Calculated properties

1. Sc3AlIn2N6 (C2/m): LDA (remark: doubtful) average electron effective mass 0.28 mₑ
2. BaO6Sc2Zr (P4/mmm, no. 123): rSCAN average electron effective mass 0.84 mₑ
3. HI3K4 (P4/mmm, no. 123): r2SCAN (remark: doubtful) average electron effective mass 0.39 mₑ
4. barium orthoplumbate (Pbam, no. 55): r²SCAN+D3(BJ) average electron effective mass 0.45 mₑ
5. cubic lithium bismuthide (Fm-3m, no. 225), under uniaxial strain of -0.75% in the [111] direction: PBE+D3(BJ) average electron effective mass 0.34 mₑ
6. rubidium tetrabromopalladate (P4/mmm, no. 123): PBEsol average electron effective mass 0.84 mₑ
7. Ba3O9Ti2Zr (P4mm, no. 99), at 20 GPa: PBEsol average electron effective mass 0.58 mₑ
8. sodium oxide (Pnma, no. 62): PBE+D3(BJ) average electron effective mass 0.29 mₑ
9. BaAl2ZrO6 (I-42m): PBEsol average electron effective mass 2.02 mₑ
10. ZnGeTi2O6 (R3), -3% biaxial strain in the (0001) plane: r2SCAN average electron effective mass 1.70 mₑ
11. titanium orthosilicate (C2, no. 5): PBEsol (remark: doubtful) average electron effective mass 5.95 mₑ
12. ordered W0.25Mo0.75O3 (Pm, no. 6), under uniaxial strain of -2.4% in the [100] direction: PBEsol average electron effective mass 0.58 mₑ
13. GeSi11 (Cm), +3.6% biaxial strain in the (001) plane: optB88-vdW (remark: doubtful: the gap is so narrow that the bands may be inverted) average electron effective mass 0.28 mₑ
14. ordered PbHf0.5Zr0.5O3 (P4mm, no. 99), ε_biax = +2% in the (100) plane, all other strains zero: PBEsol average electron effective mass 0.34 mₑ
15. ordered Sn0.25Ge0.5Si0.25O2 (Immm, no. 71): PBEsol average electron effective mass 0.26 mₑ
16. SnHf2N4 (Imma): LDA average electron effective mass 0.30 mₑ